Q: What does r2SCAN+rVV10 give for MoTaSe$_{4}$ (molybdenum tantalum selenide) (P$\bar{6}$m2, No. 187) (remark: doubtful: it includes the strain energy of another functional's geometry)?
A: The formation energy from the elements is -0.8 eV atom⁻¹.

Q: What does DFT-r2SCAN give for CuTiO$_{2}$ (copper titanium oxide) (R3m, No. 160)?
A: The density ρ is 5.916 g/cm^3, the mean nearest-neighbour distance is 2.106 Å, the a-axis lattice constant is 2.906 Å, the lattice parameter c is 16.52 Å and the mean Cu-site bond distance (CN = 6) is 2.310 Å.